Computed values

Formula & Symmetry & System & Theory & Computed band gap [eV] & observed \\
\hline
zinc-blende CdTe & F-43m & (110) surface, 11.3 Å film & HSE06@PBE & 2.10 & bulk CdTe (F-43m): band gap 1.45 eV (298 K) \\
orthorhombic CsRbPdBiAs & Amm2, #38 & - & HSE06@PBE & 1.09 & - \\
CrB-type vanadium monoboride & Cmcm, #63 & - & DFT-r2SCAN & 0.00 & band gap 0 eV (metallic, no gap) \\
Bi & - & (11-20) film, about 12 Å thick, with In for the outermost Bi & DFT-HSE06 & 0.00 & - \\